First-principles data

formula, space group, system, experiment, method, remark, result
Al2CO, R-3m, -, -, r2SCAN, -, hole effective mass mh* harmonically averaged over directions 0.621 m_0
InCsI₂, "R3̄m, #166", -, -, r2SCAN, -, crystal density 4.126 g cm⁻³; average nearest-neighbor distance ⟨dNN⟩ 3.630 Å; unit-cell parameter a 5.222 Å; unit-cell parameter c 25.64 Å; average I-site bond length (6 nearest neighbors) 3.701 Å
CuAu2In, P4/mmm, -, -, HSEsol, -, density of states N(E) averaged over approximately EF ± 0.2 eV 0.237 states/eV per atom; mean Fermi velocity ⟨vF⟩ 13.79 10⁵ m/s
InNiPdTi, "F4̄3m, #216", -, -, OFR2, -, E_form -0.46 eV per atom
WScCa₂S₃O₃, "P1, #1", -, -, r2SCAN, -, crystal density 4.359 g cm⁻³; average nearest-neighbor distance ⟨dNN⟩ 2.164 Å; unit-cell parameter a 5.862 Å; b lattice parameter 5.990 Å; unit-cell parameter c 6.188 Å; mean first-shell distance at the Ca site 2.565 Å
beryllium telluride, "F4̄3m, #216", -1.2% equibiaxial strain in (110), unstrained BeTe (F-43m): smallest direct gap = 4.2 eV, HSE12s, -, calculated minimum direct band gap 4.342 eV
AlIn₂P₂As, "Cm, #8", at 1 gigapascals, -, HSE06, -, longest center-to-vertex distance in the In coordination polyhedron 2.651 Å; relative volume change -1.356 %
Pt₂YMg, "P4/mmm, #123", -, -, LDA+SOC, -, calculated bandgap energy 0.00 eV
NiMnO₂, "Cmmm, #65", at 8 gigapascals, -, LDA, -, net magnetic moment μ 1.05 μB per atom
W₃Mo₂V, "P4/mmm, #123", -, -, PBEsol, -, calculated bandgap energy 0.00 eV
ZnCu₂GeSeSTe₂, "Cm, #8", -, -, PBEsol, without LO-TO splitting, ω_max(Γ) 300 cm⁻¹
Zn₂PdBa, "R3̄m, #166", in the unit cell of BaCuZn₂, -, r2SCAN, -, basal-plane resistivity scaling figure of merit (ρ0λ) 11.56 10⁻¹⁶ Ω m²; ρλ along the c-axis 28.11 10⁻¹⁶ Ω m²
Ta₂SrBaN₂S₄, "I4mm, #107", -, -, r2SCAN, -, crystal density 6.071 g cm⁻³; average nearest-neighbor distance ⟨dNN⟩ 2.345 Å; unit-cell parameter a 6.940 Å; unit-cell parameter c 8.440 Å; average S-site bond length (2 nearest neighbors) 2.491 Å
ZnMg₂C₃N₆, "C2/m, #12", -, -, HSE06, doubtful: it includes the strain energy of another functional's geometry, "E_mix (ref. MgCN₂ and ZnCN₂, both R3̄m) 0.131 meV atom⁻¹"
ZnCuLa₂, "Pmm2, #25", -, -, HSE06, -, density of states N(E) averaged over approximately EF ± 0.2 eV 0.551 states/eV per atom; mean Fermi velocity ⟨vF⟩ 4.360 10⁵ m/s
aluminum orthovanadate, "F4̄3m, #216", at 4.5 gigapascals, -, PBEsol, -, atomic volume 20.3 Å³/atom